{"formula": "Ca-doped tetragonal (P42/nmc) ZrO2 with Ca on 6.25% of cation sites and compensating vacancies on 3.12% of O sites", "case": "fully relaxed Zr30Ca2O62 supercell, one special quasi-random structure", "xc": "PBEsol", "remark": "not checked against measurements; the tetragonal cell is distorted, and is tetragonal only on average; the cell is held, and may deform if free", "direction-averaged optical permittivity": 5.41}
{"formula": "tetragonal (P42/nmc) ZrO2 with Ta on 12.5% of the cation sites and compensating vacancies on 3.12% of the cation sites", "case": "stress-free, one quasi-random Zr27Ta4O64 cell", "xc": "HSE06", "remark": "not checked against measurements; the tetragonal cell is distorted, and is tetragonal only on average", "direction-averaged optical permittivity": 4.73}